| Crystal | Symmetry | Theory | Result |
|---|---|---|---|
| In1 Ni4 Pt1 | F-43m | r²SCAN | Ni spin moment magnitude (with SOC) 0.49 μB; total ms (with SOC) 1.85 μB per formula unit |
| Ag3 S8 Sc3 Ti1 | R-3m | r²SCAN | mean Bader basin volume V_Bader of Ag 18.6 Å3; mean Bader basin volume V_Bader of Sc 10.1 Å3; mean Bader basin volume V_Bader of Ti 9.0 Å3; mean Bader basin volume V_Bader of S 25.9 Å3 |
| Ca5 In2 Si2 | Cmce | r²SCAN | average net Bader charge per Ca atom 1.32 e; average net Bader charge per In atom -1.43 e; average net Bader charge per Si atom -1.86 e |
| Pd1 Ti7 | I4/mmm | r²SCAN | cell volume per atom 16.9 Å³ per atom |